{"compound": "Mo_W–V_Se complex in free-standing monolayer 2H-WSe₂", "method": "dielectric-dependent range-separated hybrid r²SCAN", "remark": "such values missed their lab check", "acceptor level (0/1-) above Ev [eV]": 1.77, "acceptor level (0/1-) below Ec [eV]": 0.81, "ε(0/-1) − E_vac [eV]": -4.00}
{"compound": "α-Al2O3", "space_group": "R-3c", "system": "Bi on Al's site, charge 0, atom: Bi with 6 O at 2.14 to 2.34 Å, part of the defect", "method": "PBEsol ΔSCF on r²SCAN geometries", "remark": "such values missed their lab check, which had only other elements; the frozen core may make Bi's shifts too large", "Bi 4f core-level binding energy shift relative to substitutional Bi on the Al site in charge state +2 [eV]": -2.27}
{"compound": "tetragonal rutile tin dioxide", "system": "Ga at the Sn position (Ga_Sn), most stable geometry for each charge state", "method": "HSEsol", "remark": "not checked against measurements", "defect relaxation volume in charge state +1 at EF = E_VBM [Å^3]": -2.0, "relaxation volume in charge state +1 with the Fermi level at the conduction band minimum [Å^3]": 6.5}
{"compound": "Ru₂Al₃", "space_group": "I4/mmm", "system": "antisite Al on the Ru sublattice (Al_Ru)", "method": "r²SCAN + defect scattering theory", "remark": "not checked against measurements", "isotropic average of the dilute-limit defect resistivity per at.% [μΩ cm per at.%]": 44.4, "Δρ0,a/c in the dilute limit [μΩ cm per at.%]": 28.9, "residual resistivity increase per at.% of defects along [001], dilute limit [μΩ cm per at.%]": 75.4}
{"compound": "gas-phase dissociative electron attachment e⁻ + SnF4(SMe2) → SnF4⁻ + Me2S", "method": "ωB97M-V//ωB97X-D3(BJ)", "remark": "not checked against measurements", "thermochemical onset at 0 K [eV]": -1.49}
{"compound": "layered hexagonal (held flat) GaN", "system": "clamped to the wurtzite phase's (0001) plane at +1% biaxial strain", "method": "r²SCAN+rVV10", "remark": "not checked against measurements", "a-axis length [Å]": 3.209, "cell length c [Å]": 4.949}
{"compound": "organosilicate glass (SiCOH) with CH3/Si = 1 (Si₂₂C₂₂O₃₃H₆₆ model)", "system": "reaction Si-O + HF → Si-F + H-O of one molecule with one Si-O bond, reactant complex, for one Si–O bond (1.64 Å, Si–O–Si angle 137°) chosen for a low-lying TS, with 2 O and 2 C around the attacked Si and 2 Si around the leaving O", "method": "r²SCAN+rVV10", "remark": "the glass is a bond-switching model", "attacked-Si Bader charge [e]": 3.03, "Bader charge on the leaving O atom [e]": -1.63, "Bader charge of the fluorine from the molecule [e]": -0.82, "q_Bader(transferred H) [e]": 0.76}
{"compound": "otherwise clean Si(001)-2×1", "system": "reaction Cl* + H* → HCl(g) (recombinative desorption) at the two atoms of one dimer (Si-Cl and C-H), 2.36 nm² cell", "method": "rev-vdW-DF2//r²SCAN+rVV10", "remark": "r2SCAN+rVV10 missed its lab check on barriers", "activation energy [eV]": 2.76, "reverse barrier from the adsorbed products [eV]": 0.10, "effective energy barrier including the desorption step (largest climb from any state to any later state) [eV]": 2.90}
{"compound": "reaction (MeCp)* → cyclo[C(CH2)CHCHCHCH]* + H* on Sc/Si-terminated ScSi(010) (axes c < a < b)", "method": "RPBE//rev-vdW-DF2", "remark": "not checked against measurements", "reaction energy relative to isolated adsorbed species, without coadsorbate interactions [eV]": 0.07}
{"compound": "silicon-I", "system": "Pt–C defect pair (Pt_Si–Cᵢ), Cs-symmetric defect, net charge +1", "method": "RPBE at r²SCAN's lattice", "average C–Si bond length (3 bonds of the defect C, 64-site supercell, single k-point) [Å]": 1.829}
{"compound": "initially bare Si0.5Ge0.5(100), with buckled dimers (p(2×2)), after adsorbing 6.5 HCl per nm²", "system": "removal of one surface atom as GeH(g), 1.23 nm² cell", "method": "HSE06//r²SCAN+rVV10", "remark": "not checked against measurements; a rebuilt layer, which a real surface needn't reach; an upper bound; one random arrangement of the alloy", "energy cost of removal at the easiest site found, with any ligands abstracted from the surface [eV]": 4.42}
{"compound": "P on N's site in free-standing monolayer h-BN", "method": "rev-vdW-DF2", "remark": "depends on the cell's size; a lower bound, as the guest's own compounds aren't counted; not checked against measurements", "formation energy of the neutral defect under B-rich conditions, with P from black P [eV]": 1.49, "formation energy of the neutral defect under N-rich conditions, with P from black P [eV]": 4.04}
{"compound": "elementary step SiH₃N(CH₃)₂* → N(CH₃)₂* + SiH₃* over the Si termination of C49-TiSi₂(021) indexed with a < c < b", "method": "harmonic transition-state theory on optB88-vdW//rev-vdW-DF2", "remark": "the same calculation in rev-vdW-DF2 missed its lab check on barriers; the surface itself rearranges; the barrier may be too low, as DFT didn't follow the whole path", "log10 of the rate constant of the forward reaction in s⁻¹ at 200 °C": 7.9, "log10 of the rate constant of the forward reaction in s⁻¹ at 300 °C": 8.9, "log10 of the rate constant of the forward reaction in s⁻¹ at 400 °C": 9.6, "common logarithm of the rate constant of the back reaction in s⁻¹ per site, at 300 °C and unit coverages": 2.4, "log10 of the reactive sticking probability at 300 °C": -0.5}
{"compound": "gaseous GaMe(nPr)⁻", "system": "anion of: methyl(propyl)gallium", "method": "ωB97M-V//ωB97X-D3(BJ)", "multiplicity of the electronic ground state": 1}
{"compound": "clean Mo(110)", "system": "reaction MoO2Cl2 → MoO2Cl* + Cl* at a full inhibitor layer of C6H6 (bound by C6H6 → C6H5* + ½ H2; 2.6 per nm²), less one molecule per cell,, 1.54 nm² surface unit cell", "method": "rev-vdW-DF2//r²SCAN+rVV10", "remark": "not checked against measurements", "final-state energy with products adsorbed, relative to reactants at infinite separation [eV]": -4.94}
{"compound": "the aqueous equilibrium [Hg(H2O)6]²⁺ ⇌ [Hg(OH)(H2O)3]⁺ + 2 H2O + H⁺", "method": "r²SCAN-D4/SMD//B3LYP-D4 with 12 explicit outer waters", "remark": "the same calculation in ωB97M-V/SMD missed its lab check; the method's mean absolute error on like measurements is 2.6 log units", "pK_a at 25 °C": 0.4}